DFT results

r²SCAN+rVV10 run on cubic TiRuRhAl (F-43m) (remark: doubtful: it includes the strain energy of another functional's geometry) finished: formation energy = -1.05 eV per atom
r²SCAN run on orthorhombic Ti3Ir2NiIn2Al(010) slab (Amm2), thickness t = 12.6 Å finished: surface energy γ = 1.89 J/m^2
PBEsol+DMFT run on MnPbTeO6 (P312) (remark: not the ground state) finished: calculated E_gap = 2.01 eV
PBEsol run on rhombohedral ordered K0.5Na0.5SrBr3 (R3) finished: CBM effective mass = 0.35 mₑ